Computed values

Task: estimate the DFT-PBE result for SiGe5N8 [R-3m].
Answer: conduction-band effective mass 0.40 m_e

Q: What does DFT-PBEsol give for the (110) surface of TiNbSi4 [F222] (6.2 Å film)?
A: The surface energy is 2.68 J m-2.

Task: estimate the DFT-PBEsol result for N substituting for O (next to 3 Cd and 1 Sn) in CdSnO3 [C2/m] (16.7% N).
Answer: total spin magnetic moment of the cell 1 μB

Task: estimate the DFT-PBEsol result for the (101̄0) face of InGaO₃ II (film thickness 5.7 Å).
Answer: surface energy 0.97 J m-2

Task: estimate the DFT (r2SCAN) result for the (100) face of tetragonal In₅As₄Sb [No. 119] (film thickness 4.4 Å).
Answer: CBM depth below vacuum 3.61 eV

Q: What does HSE06@PBE give for the (112̄0) face of rhombohedral SnGeSSe [No. 160] (film thickness 8.0 Å)?
A: The computed direct band gap is 1.290 eV.

Task: estimate the PBEsol+D3 result for Te(P) (site 1 of 2) in trigonal Al₃AsP₂ [No. 156] (site fraction 1/18).
Answer: computed largest spacing between adjacent energy levels near the Fermi level 1.254 eV and computed gap between the highest occupied and lowest unoccupied levels 0.000 eV

Q: What does DFT-PBEsol give for monoclinic InGaAl₂O₆ [No. 8]?
A: The conduction-band effective mass is 0.29 m_e.

Q: What does DFT (r2SCAN) give for B(C) (site 2 of 2) in monoclinic Si₄CGe₃ [No. 6] (site fraction 1/4) (remark: doubtful: it includes the strain energy of another functional's geometry)?
A: The substitution energy E_sub is -0.79 eV.

Task: estimate the SevenNet-0 (machine-learned potential) result for Sn3Si4Ge [R3].
Answer: GH 14.84 GPa, modulus of elasticity (Hill average) 40.75 GPa, C11 69.22 GPa, C12 40.86 GPa, C13 45.73 GPa and C33 80.50 GPa

Task: estimate the DFT (LDA) result for the (110) face of L21 Ru₂FeSn (film thickness 8.7 Å) (remark: doubtful: it includes the strain energy of another functional's geometry).
Answer: surface energy 2.15 J m-2

Q: What does DFT-PBE give for orthorhombic RuNbO₄ [No. 65]?
A: The volume is 11.5 Å³/atom.